Calculated properties

trigonal Hf1 N1 S1 Ti1 (space group P-3m1) / DFT-r2SCAN / resistivity at 300 K: 30.0 μΩ cm
orthorhombic Hf1 Rh2 Zn1 (space group Pmmm), on the lattice of TaRh2Zn / DFT-r2SCAN / resistivity at 300 K: 7.8 μΩ cm
trigonal C1 Nb1 Ru1 (space group P3m1) / DFT-r2SCAN (remark: doubtful) / resistivity at 300 K: 91.8 μΩ cm
tetragonal B2 C1 Hf3 (space group I4/mmm) / DFT-PBEsol / resistivity at 300 K: 8.4 μΩ cm